Compound, Symmetry, Functional, Result
MgTa2O6, Pmn21, r2SCAN, Vzz(Mg) 0.82 ×10²¹ V/m²; Mg-site field-gradient asymmetry parameter 0.46; Mg quadrupolar coupling magnitude 3.94 MHz; position of the highest-frequency peak in the magnesium NQR spectrum 1.14 MHz; Vzz(Ta) -8.53 ×10²¹ V/m²; Ta-site field-gradient asymmetry parameter 0.68
sulphotsumoite (Bi3Te2S), -, r2SCAN+rVV10, Vzz(S) -0.46 ×10²¹ V/m²; S-site field-gradient asymmetry parameter 0.00; S quadrupolar coupling magnitude 0.773 MHz; position of the highest-frequency peak in the sulfur NQR spectrum 0.386 MHz
Pd7Zn intermetallic, "I4/mmm, No. 139", r2SCAN, Vzz(Zn) -0.28 ×10²¹ V/m²; Zn-site field-gradient asymmetry parameter 0.00; Zn quadrupolar coupling magnitude 0.823 MHz; position of the highest-frequency peak in the zinc NQR spectrum 0.247 MHz
K6OTe2, "P-3m1, No. 164", r2SCAN+rVV10, Vzz(K) -3.74 ×10²¹ V/m²; K-site field-gradient asymmetry parameter 0.44; K quadrupolar coupling magnitude 5.46 MHz; position of the highest-frequency peak in the potassium NQR spectrum 2.82 MHz; Vzz(O) 3.26 ×10²¹ V/m²; O-site field-gradient asymmetry parameter 0.00
K2MgWO2(PO4)2, "P41212, No. 92", r2SCAN, Vzz(K) -3.33 ×10²¹ V/m²; K-site field-gradient asymmetry parameter 0.55; K quadrupolar coupling magnitude 4.85 MHz; position of the highest-frequency peak in the potassium NQR spectrum 2.55 MHz; Vzz(Mg) -0.72 ×10²¹ V/m²; Mg-site field-gradient asymmetry parameter 0.73
V2RhIr intermetallic, "Cmmm, No. 65", r2SCAN, Vzz(V) 1.85 ×10²¹ V/m²; V-site field-gradient asymmetry parameter 0.65; V quadrupolar coupling magnitude 2.32 MHz; position of the highest-frequency peak in the vanadium NQR spectrum 0.476 MHz; Vzz(Rh) 4.30 ×10²¹ V/m²; Rh-site field-gradient asymmetry parameter 0.76
ZnScInF6, P312, r2SCAN, Vzz(F) -3.76 ×10²¹ V/m²; F-site field-gradient asymmetry parameter 0.99
Cu4AgAu3 intermetallic, "I4/mmm, No. 139", r2SCAN, Vzz(Cu) 0.77 ×10²¹ V/m²; Cu-site field-gradient asymmetry parameter 0.81; Cu quadrupolar coupling magnitude 4.09 MHz; position of the highest-frequency peak in the copper NQR spectrum 2.26 MHz; Vzz(Ag) 3.59 ×10²¹ V/m²; Ag-site field-gradient asymmetry parameter 0.00
CuMg2WO6 (copper magnesium tungsten oxide), "P1, No. 1", r2SCAN+U, Vzz(Cu) -15.0 ×10²¹ V/m²; Cu-site field-gradient asymmetry parameter 0.30; Cu quadrupolar coupling magnitude 79.8 MHz; position of the highest-frequency peak in the copper NQR spectrum 40.5 MHz; Vzz(W) 20.0 ×10²¹ V/m²; W-site field-gradient asymmetry parameter 0.29
Mg3Pd4Ga4, Immm, r2SCAN, Vzz(Ga) -9.02 ×10²¹ V/m²; Ga-site field-gradient asymmetry parameter 0.25; Ga quadrupolar coupling magnitude 37.3 MHz; position of the highest-frequency peak in the gallium NQR spectrum 18.8 MHz
Hf2GaN (hafnium gallium nitride), "R-3m, No. 166", r2SCAN, Vzz(Hf) 5.73 ×10²¹ V/m²; Hf-site field-gradient asymmetry parameter 0.00; Hf quadrupolar coupling magnitude 467 MHz; position of the highest-frequency peak in the hafnium NQR spectrum 100 MHz; Vzz(Ga) -16.3 ×10²¹ V/m²; Ga-site field-gradient asymmetry parameter 0.00
La4Bi3As (lanthanum bismuth arsenide), "Cmmm, No. 65", r2SCAN+rVV10, Vzz(As) -0.59 ×10²¹ V/m²; As-site field-gradient asymmetry parameter 0.65; As quadrupolar coupling magnitude 4.42 MHz; position of the highest-frequency peak in the arsenic NQR spectrum 2.36 MHz
C14H20N2O2, P21/c, r2SCAN+rVV10, Vzz(O) -18.8 ×10²¹ V/m²; O-site field-gradient asymmetry parameter 0.82; O quadrupolar coupling magnitude 11.6 MHz; position of the highest-frequency peak in the oxygen NQR spectrum 3.17 MHz; Vzz(N) -10.8 ×10²¹ V/m²; N-site field-gradient asymmetry parameter 0.04
In3ZrF7 (indium zirconium fluoride), "P1, No. 1", r2SCAN+rVV10, Vzz(Zr) 1.79 ×10²¹ V/m²; Zr-site field-gradient asymmetry parameter 0.99; Zr quadrupolar coupling magnitude 7.60 MHz; position of the highest-frequency peak in the zirconium NQR spectrum 2.02 MHz
C2H3InO5, "I-42d, No. 122", r2SCAN+rVV10, Vzz(In) -5.32 ×10²¹ V/m²; In-site field-gradient asymmetry parameter 0.44; In quadrupolar coupling magnitude 99.3 MHz; position of the highest-frequency peak in the indium NQR spectrum 16.3 MHz; Vzz(C) 4.45 ×10²¹ V/m²; C-site field-gradient asymmetry parameter 0.62
Rb4CdV5O15Cl, "P4, No. 75", r2SCAN, Vzz(Cl) 9.15 ×10²¹ V/m²; Cl-site field-gradient asymmetry parameter 0.00; Cl quadrupolar coupling magnitude 18.1 MHz; position of the highest-frequency peak in the chlorine NQR spectrum 9.04 MHz
Sr2AgIn intermetallic, "P21/m, No. 11", r2SCAN, Vzz(Ag) -13.2 ×10²¹ V/m²; Ag-site field-gradient asymmetry parameter 0.21; Vzz(In) 5.29 ×10²¹ V/m²; In-site field-gradient asymmetry parameter 0.58; In quadrupolar coupling magnitude 98.7 MHz; position of the highest-frequency peak in the indium NQR spectrum 16.0 MHz
Ba2Sc2Bi2As (barium scandium bismuth arsenide), "I4/mmm, No. 139", r2SCAN+rVV10, Vzz(Ba) -8.34 ×10²¹ V/m²; Ba-site field-gradient asymmetry parameter 0.00; Ba quadrupolar coupling magnitude 47.6 MHz; position of the highest-frequency peak in the barium NQR spectrum 23.8 MHz; Vzz(Sc) -8.26 ×10²¹ V/m²; Sc-site field-gradient asymmetry parameter 0.25
CuP2O6, "C2/c, No. 15", r2SCAN+U, Vzz(Cu) 26.9 ×10²¹ V/m²; Cu-site field-gradient asymmetry parameter 0.06; Cu quadrupolar coupling magnitude 143 MHz; position of the highest-frequency peak in the copper NQR spectrum 71.5 MHz; Vzz(P) -7.44 ×10²¹ V/m²; P-site field-gradient asymmetry parameter 0.34
K2NpMoO6 (potassium neptunium molybdenum oxide), "I4/mmm, No. 139", r2SCAN+U, Vzz(K) 0.106 ×10²¹ V/m²; K-site field-gradient asymmetry parameter 0.00; K quadrupolar coupling magnitude 0.155 MHz; position of the highest-frequency peak in the potassium NQR spectrum 0.077 MHz; Vzz(Mo) -6.55 ×10²¹ V/m²; Mo-site field-gradient asymmetry parameter 0.00
Zr2Pd3Au2, C2/m, r2SCAN, Vzz(Zr) -2.20 ×10²¹ V/m²; Zr-site field-gradient asymmetry parameter 0.14; Zr quadrupolar coupling magnitude 9.35 MHz; position of the highest-frequency peak in the zirconium NQR spectrum 2.79 MHz
Ba4AuAsO, "Cmcm, No. 63", r2SCAN+rVV10, Vzz(As) -5.83 ×10²¹ V/m²; As-site field-gradient asymmetry parameter 0.02; As quadrupolar coupling magnitude 43.9 MHz; position of the highest-frequency peak in the arsenic NQR spectrum 21.9 MHz; Vzz(O) 3.87 ×10²¹ V/m²; O-site field-gradient asymmetry parameter 0.00
BiAsO3, "P21/c, No. 14", r2SCAN+rVV10, Vzz(Bi) -44.6 ×10²¹ V/m²; Bi-site field-gradient asymmetry parameter 0.33; Bi quadrupolar coupling magnitude 455 MHz; position of the highest-frequency peak in the bismuth NQR spectrum 75.2 MHz; Vzz(As) -26.9 ×10²¹ V/m²; As-site field-gradient asymmetry parameter 0.12
CaLaAgSe3 (calcium lanthanum silver selenide), "Cmcm, No. 63", r2SCAN+rVV10, Vzz(Ag) 3.35 ×10²¹ V/m²; Ag-site field-gradient asymmetry parameter 0.05; Vzz(Ca) -1.66 ×10²¹ V/m²; Ca-site field-gradient asymmetry parameter 0.33; Ca quadrupolar coupling magnitude 1.64 MHz; position of the highest-frequency peak in the calcium NQR spectrum 0.347 MHz
Cs2ThI2Br4, "I4/mmm, No. 139", r2SCAN+rVV10, Vzz(Cs) 1.36 ×10²¹ V/m²; Cs-site field-gradient asymmetry parameter 0.00; Cs quadrupolar coupling magnitude 0.113 MHz; position of the highest-frequency peak in the cesium NQR spectrum 0.024 MHz; Vzz(Th) 13.7 ×10²¹ V/m²; Th-site field-gradient asymmetry parameter 0.00
Cs2CrBr2Cl2, "Cmce, No. 64", r2SCAN+U+rVV10, Vzz(Cl) 10.4 ×10²¹ V/m²; Cl-site field-gradient asymmetry parameter 0.19; Cl quadrupolar coupling magnitude 20.5 MHz; position of the highest-frequency peak in the chlorine NQR spectrum 10.3 MHz
Nb7Fe6B8, P6/m, r2SCAN, Vzz(Fe) -1.66 ×10²¹ V/m²; Fe-site field-gradient asymmetry parameter 0.87
HfZr2Pd4As4, Pm, r2SCAN, Vzz(Hf) -7.96 ×10²¹ V/m²; Hf-site field-gradient asymmetry parameter 0.26; Hf quadrupolar coupling magnitude 649 MHz; position of the highest-frequency peak in the hafnium NQR spectrum 138 MHz
C6H16N2O10Te2V2, "P-1, No. 2", r2SCAN+rVV10, Vzz(N) -2.86 ×10²¹ V/m²; N-site field-gradient asymmetry parameter 0.71; N quadrupolar coupling magnitude 1.42 MHz; position of the highest-frequency peak in the nitrogen NQR spectrum 1.31 MHz; Vzz(V) 2.93 ×10²¹ V/m²; V-site field-gradient asymmetry parameter 1
LaIn2Sb, P4/mmm, r2SCAN+rVV10, Vzz(La) 2.00 ×10²¹ V/m²; La-site field-gradient asymmetry parameter 0.00; La quadrupolar coupling magnitude 9.97 MHz; position of the highest-frequency peak in the lanthanum NQR spectrum 2.14 MHz; Vzz(In) -12.7 ×10²¹ V/m²; In-site field-gradient asymmetry parameter 0.56
Na2TiS3 (sodium titanium sulfide), "C2/m, No. 12", r2SCAN, Vzz(Ti) -0.42 ×10²¹ V/m²; Ti-site field-gradient asymmetry parameter 0.22; Ti quadrupolar coupling magnitude 2.52 MHz; position of the highest-frequency peak in the titanium NQR spectrum 0.537 MHz
SrAgSn4, P21/m, r2SCAN, Vzz(Sr) 1.25 ×10²¹ V/m²; Sr-site field-gradient asymmetry parameter 0.08; Sr quadrupolar coupling magnitude 9.24 MHz; position of the highest-frequency peak in the strontium NQR spectrum 1.54 MHz; Vzz(Ag) 1.10 ×10²¹ V/m²; Ag-site field-gradient asymmetry parameter 0.90